Computed values

Compound	Theory	Remark	Thermochemical threshold energy at 0 K [eV]
CHFBr + Br⁺ + 2e⁻ channel in the electron ionization of gas-phase CHFBr2	ωB97M-V//ωB97X-D3(BJ)	-	14.43
the gas-phase dissociative electron attachment e⁻ + BBr2(SH) → BBr2 + SH⁻	B2GP-PLYP-D3(BJ)//ωB97X-D3(BJ)	not checked against measurements	2.22